DFT results

| Formula | Space group | Theory | Result |
|---|---|---|---|
| Ta3W13 | Amm2 | r²SCAN | states at Fermi level with spin-orbit coupling 0.32 per eV per atom; cohesive energy with spin-orbit coupling 7.66 eV/atom |
| Mg2Pt5In | Pbam | r²SCAN | states at Fermi level with spin-orbit coupling 0.36 per eV per atom |
| YPt₂Ge (yttrium platinum germanide) | Pnma | r²SCAN | states at Fermi level with spin-orbit coupling 0.32 per eV per atom |
| Ta₃Nb₄In intermetallic | P4/mmm | r²SCAN | states at Fermi level with spin-orbit coupling 1.04 per eV per atom |
| Cr2GeTe6 | P-31m | r2SCAN+rVV10 | states at Fermi level with spin-orbit coupling 0.40 per eV per atom |
| Mn₂NiPt₆ intermetallic | Fmmm | r²SCAN | states at Fermi level with spin-orbit coupling 0.71 per eV per atom; cohesive energy with spin-orbit coupling 5.05 eV/atom |
| Cu₂Ag₂Au₃ intermetallic | Cmmm | r²SCAN | states at Fermi level with spin-orbit coupling 0.28 per eV per atom |
| LaAuGa3 | Cmcm | r²SCAN | states at Fermi level with spin-orbit coupling 0.36 per eV per atom |
| Ba3Pd7Sn2 | R-3m | r²SCAN | states at Fermi level with spin-orbit coupling 0.39 per eV per atom |
| SrIr₆Si₄ (strontium iridium silicide) | P6̄m2 | r²SCAN | states at Fermi level with spin-orbit coupling 0.31 per eV per atom |
| Y₅Sc₅Sn₆ intermetallic | Amm2 | r²SCAN | states at Fermi level with spin-orbit coupling 0.52 per eV per atom |
| NiPd6Pt2 | C2/m | r²SCAN | states at Fermi level with spin-orbit coupling 1.12 per eV per atom |